Computed values

Compound & Space group & System & Theory & Remark & ¹¹⁹Sn isotropic hyperfine parameter [MHz] & Anisotropic ¹¹⁹Sn hyperfine coupling constant b (A∥ = a + 2b) [MHz] \\
\hline
rutile SnO2 & P42/mnm & In substitutional on Sn paired with a Nb substitutional on Sn, charge +1, spin 1/2, about Cs symmetry, nucleus: Sn with 6 O at 1.99 to 2.16 Å, 2.16 Å from the atom with the most spin & hybrid DFT (HSE06) & the isotropic part lacks core polarization & 113 & 4.51 \\